Calculated properties

Compound; Case; Functional; Remark; Switching barrier [meV per 5-atom cell]
Ga2Se3 monolayer (α-In2Se3 prototype); biaxial strain: +2%, polarization reversal: uniform, lattice: fixed; r²SCAN; not checked against measurements; 15.72
Ga2S3 monolayer (α-In2Se3 prototype); biaxial strain: +1%, polarization reversal: uniform, lattice: fixed; HSE06 on r2SCAN+rVV10 geometries; "not checked against measurements; not at this method's own saddle"; 55.21
an α-In2Se3-type monolayer of In2S3; uniform polarization reversal at fixed lattice; r2SCAN+rVV10; not checked against measurements; 24.60
monolayer of In2Se3 based on the α-In2Se3 structure; biaxial strain: -2%, polarization reversal: uniform, lattice: fixed; GGA-PBEsol; not checked against measurements; 24.17